Q: What does PBEsol give for the band of the symmetric Ga-C stretch of CH3 bonded to Ga (one mode per cell) at the reacting site before the step O-GaMe2* + H2O → O-GaMe(OH)* + CH4 (earlier: GaMe3 binds at O-H and loses Me as CH4) on amorphous InGaZnO4 with 6.9 OH per nm² (1.2 nm² cell) (remark: not checked against measurements; one small patch, and a learned potential made the glass; noisy force constants)?
A: The infrared intensity (per cell, field normal to the surface) is 18 km/mol.

Task: estimate the HSE06 result for an adatom of Au on free-standing monolayer BiOCl (remark: the same atoms are lower as another defect; a carrier spreads over the cell; such sites, shapes and spins missed their lab check).
Answer: net spin moment (charge 0) 1 μB, distance from the Au atom to its nearest neighbour, Cl (charge 0) 2.29 Å, height of the Au atom above the sheet's outer atomic plane (charge 0) 0.87 Å and Bader charge of the Au atom (charge 0) 0.27 e

Q: What does r2SCAN give for an O atom (bonded to 2 In, 1 Ga and 1 Zn; 3.22 Å from the defect) at an O vacancy (charge 0; the missing O was bonded to 3 In; nearest metals In at 1.9 Å, In at 1.9 Å, In at 2.3 Å, Zn at 3.5 Å and Zn at 3.5 Å) in amorphous In-Ga-Zn oxide (In:Ga:Zn = 3:1:2) (remark: not checked against measurements; a learned potential made the glass; with the core hole its sign may differ)?
A: The initial-state O 1s binding-energy shift (relative to its element's mean in the defect-free film) is -0.17 eV and the initial-state O 1s binding-energy shift (relative to the same atom without the defect) is 0.01 eV.

Task: estimate the RPBE result for a single Au adatom at a B step (with a triangular microfacet) of Os(0001) (remark: the same calculation in r2SCAN+rVV10 missed its lab check on metal adatoms).
Answer: adsorption energy at the step's foot, from the free atom (negative if bound) -3.007 eV

Q: What does PBEsol give for Nb6 cluster adsorbed on the clean ($\bar{1}$11) surface of monoclinic HfO$_2$ (unreacted adsorbed state) (remark: the same calculation in r2SCAN+rVV10 missed its lab check; the flat form isn't level)?
A: The energy of the heaped or upright form less the flat-lying form is -0.99 eV.

Task: estimate the r²SCAN+rVV10 + harmonic transition-state theory on rescaled rev-vdW-DF2 geometries and vibrations result for F diffusion into the Si-terminated (112) surface of tetragonal MoSi$_2$ (weakest-bound of 8 F adatoms per supercell (9.7 atoms/nm²), from its preferred subsurface site in the top 2.15 Å to its preferred site 2.15 to 4.3 Å below the surface, others still adsorbed) (remark: not checked against measurements; a whole plane shifted sideways, so it may depend on the slab's size; a lower route may have been missed).
Answer: log10 of the rate constant in s⁻¹ (200 °C) -1.5, log10 of the rate constant in s⁻¹ (300 °C) 1.0 and log10 of the rate constant in s⁻¹ (400 °C) 2.8

Q: What does ωB97M-V/SMD//B3LYP-D4 with no outer waters give for the aqueous conversion of [Co(H2PO4)2(H2O)4]⁺ (octahedral, singlet, ligand bound by 2 phosphoryl O, protonated at phosphoryl O ×4) to [Co(H2PO4)(H3PO4)(OH)(H2O)2]⁺ (trigonal bipyramidal, quintet, ligand bound by 2 phosphoryl O, protonated at phosphoryl O ×5) (balanced by liquid water; ligand, in any protonation state: phosphate) (remark: not checked against measurements)?
A: The standard Gibbs energy change at 25 °C is 49.1 kJ/mol.

Q: What does TASK on r²SCAN+rVV10 geometries give for 2H-MoS2 (P63/mmc) with Fe on 4.17% of the Mo sites (7.7×10²⁰ cm⁻³) (bulk layered crystal, periodic array of neutral dopants, at the undoped r2SCAN+rVV10 lattice, site symmetry mm2, no spin-orbit coupling) (remark: not checked against measurements; another form is close in energy, and other methods may prefer it)?
A: The energy of the conduction valley at K relative to the valley between Γ and K (undoped host) is -0.071 eV and the change on doping in the energy of the conduction valley at K relative to the valley between Γ and K is -0.037 eV.

Q: What does r2SCAN give for an O atom (bonded to 2 In and 1 Ga; to 2 In and 2 Ga without the defect; 3.49 Å from the defect) at an O vacancy (charge +2; the missing O was bonded to 1 In and 2 Ga; nearest metals Ga at 2.1 Å, In at 2.2 Å, Ga at 2.6 Å, Ga at 2.8 Å and In at 3.6 Å) in amorphous oxide of In and Ga in the atomic ratio 2:1 (remark: not checked against measurements; a learned potential made the glass; includes a lasting rearrangement of the glass; without the cell's charged background, about 0.2 eV higher per unit of positive charge; with the core hole its sign may differ)?
A: The initial-state O 1s binding-energy shift (relative to its element's mean in the defect-free film) is -0.37 eV and the initial-state O 1s binding-energy shift (relative to the same atom without the defect) is -0.75 eV.

Q: What does ωB97M-V/C-PCM//B3LYP-D4 give for the oxalic-acid wet-etch step cleaving the Sn-O bond of Sn(OH)$_3$-OSn(OH)$_3$, a cluster representing SnO$_2$, in water (extra explicit waters: 3, etchant: 1 M, path: new group binds to the metal first) (remark: this method missed its lab check; no saddle was found, so a constrained structure stands in for it; includes the metal's uptake of water; the metal may hold too few waters; forms with a further bridge, which can be much lower, were left out)?
A: The Gibbs energy of the third transition state relative to the separated reactants (Sn-O breaks, 25 °C) is -101.2 kJ/mol.

Q: What does r²SCAN+rVV10 give for an O atom (in C4H10AlO; bonded to C and Al, and to Al of the surface) of the adsorbed product of the step AlMe2(OiPr) → AlMe(OiPr)* + Me* on adsorbate-free Al(111) (adsorption density 0.91 nm⁻²) (remark: the product may have lower forms)?
A: The bond length O-C is 1.46 Å, the bond length O-Al is 1.83 Å, the bond length O-Al (to the surface) is 1.89 Å and the height above the adsorbate-free surface's top heavy atom is 2.1 Å.

Q: What does r2SCAN give for chlorine trapped by the carbon vacancy in tetragonal Ti$_2$CN [I4$_1$/amd] (Cl, neighbour shell 6 Ti/5 N/7 C, one N sitting on an C site instead of its own) (remark: rough, from a coarse k-mesh)?
A: The relaxation volume is 11.0 Å³.

Task: estimate the r2SCAN result for the Al-P pair (Al on Mo's site and P on Mo's site) in Mo [Im-3m] (108-site supercell).
Answer: Al-P distance (in the most stable configuration found) 5.22 Å

Task: estimate the HSE06 result for the Hf$_{\mathrm{Al}}$–Be$_{\mathrm{Al}}$ complex in 2H-aluminum nitride (q = -1, S = 1/2, approximately C1 symmetry).
Answer: net spin on all the Al atoms 0.31 electrons, net spin on all the Be atoms 0.00 electrons, net spin on all the Hf atoms 0.39 electrons and net spin on all the N atoms 0.29 electrons

Task: estimate the HSE06-D3(BJ)//r²SCAN+rVV10 with a ωB97M-V cluster correction result for the reaction O-SiHCl2* + NH3 → O-SiCl2(NH2)* + H2 (co-reactant's ligand exchange; following O-H* + SiHCl3 → O-SiHCl2* + HCl; the grafted Si is bonded to one O of the surface) on OH-terminated α-cristobalite SiO$_2$(101) with 4.9 OH nm⁻² as single silanols (1.63 nm² supercell) (remark: not checked against measurements).
Answer: adsorption energy before reaction (negative if bound) -0.69 eV, reaction energy (from the separated reactants to the separated products) -0.70 eV, reaction energy (from the separated reactants to the adsorbed products, before desorption) -0.80 eV and desorption energy of the gaseous product 0.10 eV

Task: estimate the LAK on r²SCAN geometries result for a Ga atom (bonded to 4 O; to 5 O without the defect; 2.47 Å from the defect) at interstitial H (charge -1; as a hydroxyl; nearest metals Ga at 2.4 Å, Ga at 2.5 Å, Ga at 2.5 Å, In at 2.9 Å and Ga at 3.2 Å) in amorphous In-Ga oxide (In:Ga = 1:2) (remark: such values missed their lab check; a learned potential made the glass; metals trap two of the electrons, and in HSE06 such forms are almost never as stable as charge +1; the sign means little, as η is near 1).
Answer: quadrupole coupling C_Q of ⁷¹Ga 16.7 MHz